First-principles data

With HSE06, we obtain for iridium substituting for zirconium in monoclinic O$_2$Zr (space group P2$_1$/c) (charge +2, spin 3/2, about C1 symmetry, nucleus: O with 1 Ir at 1.87 Å and 2 Zr at 2.34 to 2.40 Å, 1.87 Å from the atom with the most spin) a principal ¹⁷O hyperfine value (smallest in size) of 11.4 MHz, a principal ¹⁷O hyperfine value (middle in size) of -12.5 MHz, a principal ¹⁷O hyperfine value (largest in size) of -32.3 MHz and a core-polarization part of the isotropic ¹⁷O hyperfine coupling of 18.3 MHz.
Calculations on iridium substituting for gallium in β-Ga$_2$O$_3$ (space group C2/m) (charge +1, spin 1/2, on the Ga site with 6 O at a mean 2.00 Å, about Cs symmetry, nucleus: Ga with 6 O at 1.92 to 2.10 Å, 3.1 Å from the atom with the most spin, mean of 2 alike) with DD-PBE0 on HSE06 geometries (remark: the isotropic part lacks core polarization) yield an isotropic ⁶⁹Ga hyperfine coupling a of -9.03 MHz and an axial ⁶⁹Ga hyperfine coupling b (A∥ = a + 2b) of 0.42 MHz.
Calculations on the reaction Ru(CH2CHCHCH2)(PhEt)* → Ru(cyclo[C(CHCH3)CHCHCHCHCH])(CH2CHCHCH2)* + H* on Ru(0001) (PhEt: ethylbenzene) with harmonic transition-state theory on r2SCAN+rVV10//rev-vdW-DF2 (remark: the same calculation in rev-vdW-DF2 missed its lab check on barriers; the barrier may be far too high, as the path may not begin at the reactant's lowest pose) yield a log10 of the reaction probability per collision from the gas (300 °C) of 0.0.
With CCSD(T)//ωB97X-D3(BJ), we obtain for the gas-phase dissociation ZnH(NHtBu) → Zn(NHtBu) + H (remark: not checked against measurements) a bond dissociation energy at 0 K of 3.51 eV.
With r2SCAN-D4//ωB97X-D3(BJ), we obtain for the gas-phase protolysis TaF5 + HBr → TaBrF4 + HF (remark: the same calculation in ωB97M-V missed its lab check on activation energies; the saddle lies below the separated products) an activation enthalpy at 298 K (from separated reactants, singlet path) of 9.3 kJ/mol.
Calculations on nickel substituting for aluminum in wurtzite AlN (charge +1, spin 1, about C3v symmetry, nucleus: Ni with 4 N at 1.89 to 1.93 Å, part of the defect and with the most spin) with HSE06 (remark: transition-metal guests' couplings missed their lab check; may be spin-contaminated; much of the isotropic part may be the PAW potential's error; the orbital term is left out, and may be large) yield a principal ⁶¹Ni hyperfine value (smallest in size) of 19.2 MHz, a principal ⁶¹Ni hyperfine value (middle in size) of 19.2 MHz, a principal ⁶¹Ni hyperfine value (largest in size) of 100 MHz and a core-polarization part of the isotropic ⁶¹Ni hyperfine coupling of 74.6 MHz.
With PBEsol on HSE06 geometries, we obtain for silicon substituting for hafnium next to silicon substituting for hafnium in HfO$_4$Zr (space group Pc) (polar orthorhombic phase, Hf and Zr in alternate (001) planes, charge -1, spin 1/2, about C1 symmetry, nucleus: Si with 4 O at 1.66 to 1.70 Å, part of the defect, 3.55 Å from the atom with the most spin) (remark: this charge is never the stable one; the isotropic part lacks core polarization) an isotropic ²⁹Si hyperfine coupling a of 0.21 MHz and an axial ²⁹Si hyperfine coupling b (A∥ = a + 2b) of -0.28 MHz.
With HSE06 on r2SCAN geometries, we obtain for the recoil ejection of F from the surface of hydroxylated monoclinic HfO2(001), with 7.6 bridging OH per nm², then modified (added HF: 0.9 per nm²) (F coordinated to 1 Hf of the surface, topmost atom 0.08 Å higher, F kicked straight out along the normal, lateral cell area 1.06 nm², 0 K) (remark: not checked against measurements) a frozen-atom removal energy (to take neutral F far away with every atom frozen) of 6.97 eV.
With HSE06-D3(BJ)//r2SCAN+rVV10, we obtain for the etch step (*N)2(*NH)SiCl + HF(g) + HF(g) → (*N)2SiClF + *NH2 + HF(g) (HF breaking the Si-N back bond (to *NH), with a second HF as the proton's relay) on β-Si$_3$N$_4$(0001) surface with 6.0 Cl atoms and 6.0 NH groups per nm² (1.50 nm² slab model) (remark: not checked against measurements; the path runs on past a lower adduct) a reaction energy (from the separated reactants to the separated products) of 1.43 eV, a reaction energy (from the separated reactants to the adsorbed products, before desorption) of 1.18 eV and a desorption energy of the gaseous product of 0.26 eV.
Calculations on SiH$_2$OC(CH$_3$)(CHC(CH$_3$)(O)) adsorbed on the Rh(100) surface with rev-vdW-DF2 (remark: some starts fell apart, so it may be short-lived) yield a shortest bond from adsorbate C to surface Rh of 2.10 Å, a shortest bond from adsorbate O to surface Rh of 2.01 Å, a shortest bond from adsorbate Si to surface Rh of 2.32 Å, a longest C-C bond length within the adsorbate of 1.51 Å, a longest C-O bond length within the adsorbate of 1.40 Å and a O-Si bond length within the adsorbate of 1.77 Å.
Calculations on a Ga atom (bonded to 4 O; 2.87 Å from the defect) at an O vacancy (charge +2; the missing O was bonded to 3 Ga; nearest metals Ga at 2.2 Å, Ga at 2.2 Å, Ga at 2.8 Å, Ga at 2.9 Å and Ga at 3.5 Å) in amorphous ternary oxide containing indium and gallium in a mole ratio of 1 to 1 with HSE06 on r2SCAN geometries (remark: such values missed their lab check; a learned potential made the glass) yield a quadrupole coupling C_Q of ⁷¹Ga of 8.1 MHz.
Calculations on a recoiling Al atom in AlSb (space group F-43m) (bonded to 4 Sb, 144-atom cell at 0 K) with r2SCAN molecular dynamics (remark: not checked against measurements) yield a mean threshold displacement energy (for any lasting damage, over 6 random directions) of 13.2 eV, a lowest threshold displacement energy (for any lasting damage, of 10 directions tried) of 7.24 eV, a mean threshold displacement energy (for a Frenkel pair, not necessarily of the struck atom, over 6 random directions) of 13.4 eV and a lowest threshold displacement energy (for a Frenkel pair, not necessarily of the struck atom, of 10 directions tried) of 7.24 eV.
With r2SCAN+rVV10, we obtain for a surface Pt atom (bonded to 9 Pt, and to Ru of the adsorbate; 0.8 Å below the adsorbate-free surface's top heavy atom) beside the adsorbed product of the step RuCp2 → C10H9Ru* + H* (RuCp2 dissociates at a C-H bond of a ring) on p(2×2)-O/Pt(111) (0.25 ML, fcc hollow) (coverage 0.94 × 10¹⁴ cm⁻²) (remark: the program warned about the relaxation's electronic state; the product may have lower forms) a shortest bond length Pt-Pt of 2.71 Å, a longest bond length Pt-Pt of 3.04 Å and a bond length Pt-Ru (to the adsorbate) of 2.94 Å.
With ωB97X-D3(BJ), we obtain for the vapor-phase ligand metathesis of WO$_2$Cl$_2$ with SiF$_4$ giving WO$_2$ClF and SiClF$_3$ a W-Cl distance (reacting bond in the first reactant) of 2.25 Å, a W-Cl Mayer bond order (reacting bond in the first reactant) of 1.09, a Hirshfeld charge on the W in the first reactant of 0.78 e, a Si-F distance (reacting bond in the second reactant) of 1.57 Å, a Si-F Mayer bond order (reacting bond in the second reactant) of 1.20 and a Hirshfeld charge on the Si in the second reactant of 0.69 e.
Calculations on the reaction Si-Si + HCl → Si-Cl + H-Si of one molecule with one Si-Si bond in Si-rich a-SiN:H with 13 at.% H (Si$_{52}$N$_{56}$H$_{16}$ model) (cleaving one typical 2.44 Å bond, attacked Si center with 3 N and 1 Si ligands, leaving Si with 3 N and 1 Si, angles to the bond at the leaving atom 90°, 114° and 119°) with PBE0-D3(BJ) on r2SCAN+rVV10 geometries (remark: barely checked against measurements; the glass is a bond-switching model; probably about 0.2 eV too low, to judge by coupled cluster on molecules) yield a transition-state energy (relative to the free gas and the empty glass) of 3.57 eV and an activation barrier (from the molecule's lowest state beside the bond) of 0.09 eV.
Calculations on Ga in place of one Si atom 1.6 Å below the Ni/Si-terminated NiSi(010) surface (axes b < a < c) with r2SCAN+rVV10 on rescaled rev-vdW-DF2 geometries (remark: the same calculation in rev-vdW-DF2 missed its lab check on pure metals) yield a substitution energy (Ga taken from gaseous GaH3 minus 3/2 H2, Si returned to solid Si) of -1.11 eV and a segregation energy (from the like site 5.0 Å deep, negative if this site is favored) of 0.17 eV.